Simulation summary

Task: estimate the r²SCAN+rVV10 result for a S_Cl center in rhombohedral Sr4N2ICl [R-3m, No. 166].
Answer: defect emission linewidth (FWHM) at T = 300 K 0.36 eV and HR factor of the defect 13.2